Computed values

Formula; Space group; Functional; Result
CoAlF5; C2/m; HSE06; calculated smallest direct band-gap energy Eg,dir 5.19 eV
vanadium dioxide (VO2); Pnma; HSE06; calculated smallest direct band-gap energy Eg,dir 2.58 eV
Ag2HgSI2; Cmc21; HSE06; "calculated smallest direct band-gap energy Eg,dir 2.44 eV; calculated Eg^SOC 2.26 eV; calculated lowest direct bandgap including spin-orbit interaction 2.28 eV"
CoSeO3·H2O; P21/c; r2SCAN+U+rVV10; calculated smallest direct band-gap energy Eg,dir 3.55 eV
In2CrSbO8; Cmmm; HSE06; "calculated smallest direct band-gap energy Eg,dir 1.97 eV; calculated Eg^SOC 1.64 eV"
Rb2Na3H5; C2/m; HSE06; "calculated smallest direct band-gap energy Eg,dir 4.18 eV; calculated Eg^SOC 4.18 eV"
Ba2Nb3WO12; R-3m; HSE06; calculated smallest direct band-gap energy Eg,dir 1.42 eV
SrHfV2O8; C2/m; HSE06; "calculated smallest direct band-gap energy Eg,dir 4.72 eV; calculated Eg^SOC 4.61 eV; calculated lowest direct bandgap including spin-orbit interaction 4.72 eV"